DFT results

[ωB97X-D3(BJ)] gaseous Pt(CO)2(NCMe), name: (acetonitrile)dicarbonylplatinum: charge on the Pt atom from Hirshfeld population analysis (HPA) = 0.22 e, Hirshfeld q_min(CO ligand) = -0.05 e, most positive carbonyl ligand charge (Hirshfeld) = 0.00 e, q_Hirsh(MeCN) = -0.17 e